1. the gas-phase dissociative ionization e⁻ + AlH(nPr) → Al(nPr)⁺ + H + 2 e⁻: r2SCAN-D4//ωB97X-D3(BJ) (remark: not checked against measurements) thermochemical threshold energy at 0 K 9.36 eV
2. the aqueous cleavage of the Si-O bond of Si(OH)3-OGe(OH)3 (a cluster model of SiGe's oxide) by water (helped by H3PO4), 3 further explicit waters, etchant at 1 mol/L, associative path: LC-ωPBE-D3(BJ)/SMD//B3LYP-D4 (remark: this method missed its lab check; in ωB97M-V/SMD it lies below a neighboring minimum, so is no barrier from that side) Gibbs energy of the first transition state relative to the separated reactants (Si-O forms, 25 °C) 63.4 kJ/mol
3. clean W(110) surface, reaction [C2H5O]* + Hf(MeCp)2Me(OMe) → Me* + [C2H5O]Hf(MeCp)2(OMe) (Hf(MeCp)2Me(OMe) = methoxo(methyl)bis(methylcyclopentadienyl)hafnium) at a full inhibitor layer of ethanol (bound by EtOH → C2H5O* + ½ H2; 6.7 per nm²), less one molecule per cell,, surface cell area 1.48 nm²: r2SCAN+rVV10 (remark: not checked against measurements; the reference layer relaxed to a lower form) reaction energy (from the separated reactants to the adsorbed products) -0.77 eV, reaction energy (from the separated reactants to the separated products) -0.31 eV
4. transition state of the gas-phase oxidative addition Ru(dmbd)(CO)2 + H2 → RuH2(dmbd)(CO)2, singlet path, step 2 of 2; dmbd: 2,3-dimethylbutadiene: ωB97X-D3(BJ) magnitude of the imaginary frequency 58 cm-1, total Hirshfeld charge on the first reactant's atoms 0.12 e
5. aqueous oxidation of the Si-Si bond of Si(OH)3-SiH2BH3⁻ (a cluster model of boron-doped silicon) by H2O2, 3 extra explicit H2O, [etchant] = 1 M, one-step oxidation, not the lowest path found: ωB97M-V/SMD//B3LYP-D4 (remark: this method missed its lab check) Gibbs energy barrier at 25 °C (largest rise from the reactants or any minimum reached first) 128.7 kJ/mol
6. freestanding (001)-oriented Hf0.5Zr0.5O2 thin film 6 cation layers thick, cut from the ferroelectric orthorhombic Pca2_1 phase, each surface takes up 1 H2O per 26 Å² cell, polar direction c, Hf and Zr ordered in alternate layers, face polarities refer to the film as cut: r2SCAN+rVV10 (remark: not checked against measurements; the film left that phase as it relaxed, and what it became depends on the search) mean bond length of O bound to 2 cations (at the polarization's negative face) 1.96 Å, mean Bader charge of O bound to 2 cations (at the polarization's negative face) -1.25 e, mean bond length of O bound to 3 cations (at the polarization's negative face) 2.11 Å, mean Bader charge of O bound to 3 cations (at the polarization's negative face) -1.33 e, mean bond length of O bound to 4 cations (at the polarization's negative face) 2.19 Å, mean Bader charge of O bound to 4 cations (at the polarization's negative face) -1.34 e
7. polar o-phase of ZrO2 (Pca2₁), coherent (nucleation-free) switching via the tetragonal phase, (111) film, 0% biaxial strain: r2SCAN+rVV10 (remark: this method missed its lab check; real films switch at far lower fields) intrinsic coercive field from the path's steepest slope (forward) 11.0 MV/cm, intrinsic coercive field from the path's steepest slope (backward) 11.0 MV/cm
8. gaseous MoBr2(CO)4⁺, doublet, cation of: dibromotetracarbonylmolybdenum: ωB97X-D3(BJ) Hirshfeld charge on the Mo atom 0.44 e, Hirshfeld charge on each Br atom -0.01 e, Hirshfeld charge on each carbonyl ligand 0.14 e, Hirshfeld spin population on the Mo atom 0.68, Hirshfeld spin population on each Br atom 0.13, Hirshfeld spin population on each carbonyl ligand 0.02
9. ZrO2 (polar orthorhombic Pca2₁) doped with Gd on 6.25% of the cation sublattice and charge-balanced by vacancies on 1.56% of O sites, (001) film, +1% biaxial strain, Zr30Gd2O63 SQS cell, homogeneous polarization switching via the tetragonal phase: r2SCAN+rVV10 (remark: 4f levels left out) volume per cation site (at the transition state) 34.92 Å³, calculated band gap (at the transition state) 4.18 eV
10. amorphous SiO2 surface with an OH density of 4.1 nm⁻², reaction [CHO2]* + Ru(tmm)(CO)3 → [CHO2]Ru(tmm)(CO)2* + CO (Ru(tmm)(CO)3 = tricarbonyl(trimethylenemethane)ruthenium) at a full inhibitor layer of HCOOH (bound by HCOOH + OH* → CHO2* + H2O; 4.1 per nm²), less one molecule per cell,, surface cell area 1.45 nm²: r2SCAN+rVV10 (remark: an unconfirmed saddle; one patch of a glass that a learned potential made; the slab has a lower form) Bader charge of the reacting O atom at the transition state -1.20 e, Bader charge of the reacting Ru atom at the transition state 0.89 e, Bader charge of the reacting C atom at the transition state 1.13 e
11. 4H-carborundum, H_i, μ_tot(q = 0) = 1 μB, μ_tot(q = -1) = 0 μB, q = -1 in a metastable atomic configuration: r2SCAN + one-dimensional multiphonon theory with HSE06 coupling (remark: one charge is never the lowest (negative U); such values missed their lab check badly, and real capture can be far faster) direct multiphonon capture cross-section at 300 K (electron capture at charge 0) 7.1e-19 cm²
12. Si(100)-(2×1), with one Cl on each dimer atom, etch step (*Si)GeCl3 + Cl(g) → *Si• + GeCl4(g) (Cl• breaking the last Ge-Si back bond, from the Ge side; once the site has reacted with 2 Cl2; Ge in place of the reacting Si atom), 1.18 nm² cell: transition-state theory on HSE06-D3(BJ)//r2SCAN+rVV10 (remark: this method missed its lab check on barriers; a lower path may exist; includes the strain of a crowded layer; semilocal DFT tends to lower or remove radicals' barriers; without the halogen atom's spin-orbit coupling) log10 of the rate of crossing the barrier in s⁻¹ (from the gas at 1 Torr, per free site, 25 °C) -0.4, log10 of the rate of crossing the barrier in s⁻¹ (from the gas at 1 Torr, per free site, 250 °C) 1.6, log10 of the rate of crossing the barrier in s⁻¹ (from the gas at 1 Torr, per free site, 600 °C) 2.7
13. Ca/Si co-substituted wurtzite AlN with cation-site fractions of 8.33% Ca and 8.33% Si, (0001) film, εxx = εyy = +1%, single SQS cell (Al40Ca4Si4N48), single ferroelectric domain: r2SCAN+rVV10 (remark: not checked against measurements) piezoelectric constant e33 1.72 C/m², piezoelectric constant e31 -0.49 C/m², piezoelectric constant e15 -0.30 C/m², piezoelectric constant e31,f of a clamped film -1.09 C/m²
14. the gas-phase ion-pair formation e⁻ + GaH2Me → GaH2⁺ + CH3⁻ + e⁻: r2SCAN-D4//ωB97X-D3(BJ) (remark: not checked against measurements) thermochemical threshold energy at 0 K 10.27 eV
15. the gas-phase ion-pair formation e⁻ + PCl3 → PCl2⁺ + Cl⁻ + e⁻: CCSD(T)//ωB97X-D3(BJ) (remark: not checked against measurements) thermochemical threshold energy at 0 K 8.29 eV
16. nickel monosilicide (NiSi) [Pnma], N interstitial migration, along [100], the fastest diffusion direction: RPBE + harmonic transition-state theory on rescaled r2SCAN geometries and vibrations (remark: not checked against measurements; one hop wasn't confirmed by a DFT saddle, so a barrier may be higher; reaching this path from the most stable site may cost more) log10 of the diffusivity in m²/s (100 °C) -16.3, log10 of the diffusivity in m²/s (400 °C) -12.1, log10 of the diffusivity in m²/s (800 °C) -10.1, activation energy of diffusion (Arrhenius slope at 400 °C) 0.71 eV, log10 of the diffusion prefactor D0 in m²/s (400 °C) -6.8
17. CNH* → CN* + H* on Mo(111): harmonic transition-state theory on optB88-vdW//rev-vdW-DF2 (remark: the same calculation in rev-vdW-DF2 missed its lab check on barriers) log10 of the forward rate constant in s⁻¹ (200 °C) 4.5, log10 of the forward rate constant in s⁻¹ (300 °C) 6.0, log10 of the forward rate constant in s⁻¹ (400 °C) 7.1, log10 of the backward rate constant in s⁻¹ (300 °C, per site at unit coverages) -0.6
18. Ru(0001), with a full layer of H in fcc hollows, F atom (in CHF3, which has no bond to the surface; bonded to C; one of 3 alike) of reacted CF3 (turned into CHF3 (with H from the slab, with no bond to the surface)), coverage 0.99 per nm²: RPBE ΔSCF on r2SCAN+rVV10 geometries (remark: not checked against measurements; other products may be lower) core-level F 1s binding-energy shift (relative to F bonded to H in gaseous HF, after adding the adsorbate-free surface's work function) -1.89 eV
19. neutral S atom interacting with a neutral Hg atom in vacuum, most stable electronic state found, E = 0 for the dissociated atoms: scalar-relativistic CCSD(T) (remark: not checked against measurements) interaction energy (0.45 Å apart) 2507.8 eV, interaction energy (0.5 Å apart) 1821.2 eV, interaction energy (0.7 Å apart) 615.9 eV, interaction energy (0.8 Å apart) 372.3 eV, interaction energy (0.9 Å apart) 226.9 eV, interaction energy (1 Å apart) 141.0 eV
20. 3C-SiC (F-43m) with B on 3.12% of the C sites (1.5×10²¹ cm⁻³), periodic array of neutral dopants, at the undoped r2SCAN lattice: r2SCAN meta-GGA (remark: not checked against measurements) change from spin-orbit coupling in the Fermi level's depth in the band (undoped host with as many holes in rigid bands) 0.005 eV
21. elementary step cyclo[CCHCHCHCH]* ⟶ CHCHCHCCH* on the Al-terminated (100) facet of RuAl: optB88-vdW//rev-vdW-DF2 (remark: not checked against measurements) reaction energy (each species adsorbed separately) 0.73 eV
22. In_2 on clean monoclinic HfO2(-111), putative global minimum, unreacted with the surface: HSE06+D3(BJ)//r2SCAN+rVV10 (remark: the same calculation in r2SCAN+rVV10 missed its lab check) binding energy per atom against isolated adatoms (positive if bound) 0.28 eV, energy to detach one atom as an isolated adatom 0.57 eV, binding energy per atom against free atoms (positive if bound) 1.72 eV
23. Si0.5Ge0.5(100)-(2×1):H (one H per dimer atom), etch step (*Ge)(*GeH)(*Si)Si(OH) + H2O(g) + H2O(g) → (*Ge)(*GeH)Si(OH)2 + *SiH + H2O(g) (H2O breaking the Si-Si back bond, with a second H2O as the proton's relay), central Si, starting bonds to O/Si/Ge/Ge = 1.66/2.36/2.41/2.47 Å, dissociation of the 2.36 Å bond, 1.22 nm² per cell: transition-state theory on r2SCAN+rVV10 (remark: this method missed its lab check on barriers; one random arrangement of the alloy) log10 of the rate constant of crossing the barrier in s⁻¹ (from the adsorbed state, 25 °C) -13.0, log10 of the rate constant of crossing the barrier in s⁻¹ (from the adsorbed state, 250 °C) -2.9, log10 of the rate constant of crossing the barrier in s⁻¹ (from the adsorbed state, 600 °C) 2.5
24. gaseous AlH2(hmds), name: (bis(trimethylsilyl)amido)dihydridoaluminium: binary-encounter-Bethe (BEB) theory on Hartree-Fock orbitals with an ωB97M-V threshold (remark: not checked against measurements) total electron-impact ionization cross section at 70 eV 28.6 Å², total electron-impact ionization cross section at 100 eV 27.5 Å², total electron-impact ionization cross section at 200 eV 21.4 Å², total electron-impact ionization cross section at 500 eV 12.3 Å², total electron-impact ionization cross section at 1000 eV 7.38 Å²